Calculated properties

LDA run on Mo6NbTa (#123) finished: density of states within about 0.4 eV of the Fermi level = 0.535 states/eV per atom
PBEsol run on Ag2K3F7 (#68) finished: density of states within about 0.4 eV of the Fermi level = 0.254 states/eV per atom
LDA run on Pd6NbTa (#187) finished: density of states within about 0.4 eV of the Fermi level = 0.503 states/eV per atom
AM05 run on Al4Fe7Ge6 (#229), point defect Hg_Al, 1 out of 8 finished: density of states within about 0.4 eV of the Fermi level = 0.635 states/eV per atom, spin polarisation near the Fermi level = -61.67 %, net spin moment of the cell = 17.79 μB, largest spin moment on one atom = 1.682 μB
PBEsol+SOC run on Rh3Ir3Pu2B4 (#191), point defect v_B^0 (next to 6 Ir), 24-site supercell finished: density of states within about 0.4 eV of the Fermi level = 0.865 states/eV per atom, net spin moment of the cell = 18.6 μB, largest spin moment on one atom = 4.732 μB, largest orbital moment on one atom, in size = 3.139 μB
r2SCAN run on SnAuPd2 (#123), point defect Ga_Sn, 1 out of 8 finished: density of states within about 0.4 eV of the Fermi level = 0.451 states/eV per atom
rMS-RPBEl run on A15 AuTa3 finished: density of states within about 0.4 eV of the Fermi level = 1.105 states/eV per atom
PBEsol run on Ir4ZrMg3 (#123), point defect Zr_Mg^0 (site 1 of 3), 32-site supercell finished: density of states within about 0.4 eV of the Fermi level = 0.348 states/eV per atom
PBEsol run on Ga2In4P3Sb3 (#1) finished: density of states within about 0.4 eV of the Fermi level = 0.075 states/eV per atom
HSEsol run on Ga3CuPd4Y2 (#21), point defect Li_Pd (site 2 of 3), 1 out of 12 finished: density of states within about 0.4 eV of the Fermi level = 0.414 states/eV per atom
r2SCAN run on Ti7HfN8 (#12), point defect Mo_Ti (site 4 of 4), 1 out of 21 finished: density of states within about 0.4 eV of the Fermi level = 0.408 states/eV per atom
r2SCAN run on Cu3AgSr2Sb4 (#115), point defect Cu_Sb^0 (site 3 of 3), 40-site supercell finished: density of states within about 0.4 eV of the Fermi level = 0.285 states/eV per atom
PBEsol run on Sr2Pd5Au5 (Pmmm), Ba substituting for Sr (next to 6 Au and 12 Pd), 1 in 4 finished: density of states within about 0.4 eV of the Fermi level = 0.479 states/eV per atom
PBEsol run on Ga4As3N (Pm-3m) finished: density of states within about 0.4 eV of the Fermi level = 0.494 states/eV per atom, energy of mixing from GaN and GaAs in the Fm-3m structure = 344.4 meV/atom
rev-vdW-DF2 run on TaZrSeTe3 (#156) finished: density of states within about 0.4 eV of the Fermi level = 0.435 states/eV per atom
PBEsol run on Cu5Sc (#216) finished: density of states within about 0.4 eV of the Fermi level = 0.534 states/eV per atom
HSEsol run on B8 AlAs, Bi substituting for Al, doped with 12.5% bismuth finished: density of states within about 0.4 eV of the Fermi level = 0.146 states/eV per atom
r2SCAN+SOC run on SnAg7Au3 (#156), point defect v_Ag^0 (next to 7 Ag, 2 Au and 2 Sn), 33-site supercell finished: density of states within about 0.4 eV of the Fermi level = 0.282 states/eV per atom
r2SCAN+rVV10 run on CuNiRu2 (#123) finished: density of states within about 0.4 eV of the Fermi level = 1.161 states/eV per atom
PBEsol run on Ti3Ag4 (I4/mmm), neutral Ag-on-Ti antisite (next to 6 Ag and 8 Ti), 35-atom cell finished: density of states within about 0.4 eV of the Fermi level = 0.760 states/eV per atom, spin polarisation near the Fermi level = 7.49 %, net spin moment of the cell = 3.202 μB, largest spin moment on one atom = 0.541 μB
PBEsol run on Fe13Ge3 (Pm-3m), Sb substituting for Fe (site 4 of 4), 1 in 26 finished: density of states within about 0.4 eV of the Fermi level = 0.853 states/eV per atom, spin polarisation near the Fermi level = -11.95 %, net spin moment of the cell = 49.95 μB, largest spin moment on one atom = 2.482 μB
LDA run on rock-salt tantalum(IV) carbide, point defect Sc_Ta, 1 out of 27 finished: density of states within about 0.4 eV of the Fermi level = 0.297 states/eV per atom
WC run on Ni2Ge (P63/mmc), Al substituting for Ni (14-fold site), 4.17% Al finished: density of states within about 0.4 eV of the Fermi level = 0.548 states/eV per atom
vdW-DF2 run on Ti5Ni6Al (Immm) finished: density of states within about 0.4 eV of the Fermi level = 1.139 states/eV per atom
HSE06 run on SnPd7Te8 (P3m1), close pair finished: density of states within about 0.4 eV of the Fermi level = 0.440 states/eV per atom
r2SCAN+rVV10 run on InNi6Sb (#187), point defect H_i^0, 24-site supercell finished: density of states within about 0.4 eV of the Fermi level = 0.757 states/eV per atom
GAM run on InZnCa (#62), point defect Cd_In, 1 out of 8 finished: density of states within about 0.4 eV of the Fermi level = 0.513 states/eV per atom
r2SCAN run on BiAu3Sr4 (#139), point defect Pd_Au (site 1 of 2), 1 out of 15 finished: density of states within about 0.4 eV of the Fermi level = 0.452 states/eV per atom
OFR2 run on Co2Hf3Si4 (C2/m), neutral Hf vacancy (13-fold site), 27-atom cell finished: density of states within about 0.4 eV of the Fermi level = 0.537 states/eV per atom
HSE06 run on C11b AlCr2, point defect Be_Al, 11.1% Be substitution finished: density of states within about 0.4 eV of the Fermi level = 0.471 states/eV per atom
r2SCAN+SOC run on Bi3Y4 (#220) finished: density of states within about 0.4 eV of the Fermi level = 0.940 states/eV per atom
PBEsol run on Bi2GaBa6 (#189) finished: density of states within about 0.4 eV of the Fermi level = 1.049 states/eV per atom